[r²SCAN on HSE06 geometries] β-gallium oxide (C2/m), germanium dopant on a gallium site complexed with an oxygen interstitial, charge 0, spin 1/2, on the Ga site with 4 O at a mean 1.84 Å, about C1 symmetry, nucleus: Ga with 4 O at 1.83 to 1.86 Å, 2.64 Å from the atom with the most spin (remark: this charge is never the stable one): quadrupole coupling eQVzz/h of ⁶⁹Ga = 25.1 MHz, net spin on the atom (in its Voronoi cell) = -0.004 electrons